Within r²SCAN ΔSCF on r²SCAN+rVV10 geometries, a C atom (bonded to 2 O, and to O of the surface) of intact adsorbed CO2 on OH-terminated m-HfO₂(001) (7.6 bridging OH nm⁻²) (0.95 nm⁻² coverage) (remark: not checked against measurements; a bond of the surface opens) is found to have a C 1s binding energy shift relative to C bonded to 2 O in gas-phase CO₂ of -3.37 eV, an initial-state C 1s chemical shift referenced to C bonded to 2 O atoms in the free CO₂ molecule of -0.71 eV and a C 1s core-level shift minus its initial-state part, relative to C bonded to 2 O in gas-phase CO₂ of -2.66 eV. Within PBEsol ΔSCF on r²SCAN geometries, the B_{Ga}-Sn_{Ga} associate in alpha-GaN (charge +1, atom: N with 1 B at 1.69 Å, 2 Ga at 2.02 to 2.03 Å and 1 Sn at 2.08 Å, 1.7 Å from the defect) (remark: such values missed their lab check) is found to have a N 1s core-level shift relative to the perfect crystal of 0.86 eV. A Cl atom (bonded to Al; accepting an H bond from N; one of 3 alike) of intact adsorbed AlCl3 on β-Si3N4(10-10) with 4.5 NH2 and 4.5 NH per nm² (coverage 0.76 per nm²) was studied in HSE06 ΔSCF on r²SCAN+rVV10 geometries (remark: its lab check passed, but had no case like this), where its Cl 2p3/2 binding energy (referenced to the vacuum level of the adsorbate-free surface, calibrated to one measured line) equals 202.42 eV. The Hf_{Al}-Hᵢ associate in alpha-Al₂O₃ (#167) (charge -1, spin 1/2, about C1 symmetry, nucleus: Al with 6 O at 1.84 to 2.00 Å, 3.45 Å from the atom with the most spin) was studied in hybrid DFT (HSE06), where its ²⁷Al CQ equals -5.41 MHz, its quadrupolar asymmetry parameter ηQ equals 0.33, its Voronoi atomic spin population ρ equals 0.003 electrons, its atomic s spin population ρs (PAW sphere) equals 0.001 electrons, its l = 1 component of the spin population in the atom's PAW sphere equals 0.001 electrons and its integrated d spin density inside the atomic PAW sphere equals 0.001 electrons. holmium-doped HfO₂ in the polar Pca2_1 phase, Ho on 6.25% of cation sites with compensating V_O on 1.56% of O sites (zero stress, single Hf₃₀Ho₂O₆₃ SQS, single domain, axis 1 ∥ long axis, axis 3 ∥ P (fluorite reference)) was studied in DFT (r2SCAN) (remark: not checked against measurements), where its elastic tensor component C44 equals 90 GPa, its elastic tensor component C55 equals 81 GPa and its elastic tensor component C66 equals 121 GPa. Within DD-PBE0 on HSE06 geometries, W_{Zr} in baddeleyite (ZrO₂) (charge -1, spin 3/2, about C1 symmetry, nucleus: O with 3 Zr at 2.14 to 2.25 Å and 1 W at 2.15 Å, 2.15 Å from the atom with the most spin) is found to have a ¹⁷O isotropic hyperfine coupling constant of 1.26 MHz, an anisotropic ¹⁷O hyperfine coupling constant b (A∥ = a + 2b) of 1.24 MHz, an eQV_zz/h at the ¹⁷O nucleus of -1.72 MHz and a Voronoi atomic spin population ρ of 0.078 electrons. Within r²SCAN-D4/SMD//B3LYP-D4 with 12 explicit outer waters, the aqueous equilibrium [Cr(CH3N5)(OH)(H2O)4]²⁺ ⇌ [Cr(CH3N5)(OH)2(H2O)3]⁺ + H⁺ (ligand, in any protonation state: 5-aminotetrazolate) (remark: the same calculation in ωB97M-V/SMD missed its lab check; the method's mean absolute error on like measurements is 2.6 log units) is found to have an ionisation constant pKa at 25 °C of 4.3. Within optB88-vdW//rev-vdW-DF2, the reaction MoO2F2* → MoO2F* + F* on Mo(110) precovered with 14.3 Zn per nm² (1.12 nm² cell) (remark: the same calculation in rev-vdW-DF2 missed its lab check on clean surfaces' barriers) is found to have an activation energy from the adsorbed reactant of 0.55 eV, an ETS relative to the gas-phase reactant of -0.69 eV and a transition-state destabilisation relative to the clean surface, both energies referenced to the gas (positive = less stable) of 2.97 eV.